Computed values

Crystal & Symmetry & System & Theory & Remark & Calculated energy of the lowest unoccupied state relative to the highest occupied state [eV] \\
\hline
Cs4CdZnPb2 & C2/m & neutral Cd vacancy, 32-atom cell & r2SCAN+rVV10 & - & 0.134 \\
stannite Ag$_{2}$CdSnSe$_{4}$ & - & Bi$_{Se}$ defect, 1 out of 20 & r2SCAN+rVV10 & doubtful: the moment doesn't fit the electron count, so bands are partly filled on this k-mesh & 0.000 \\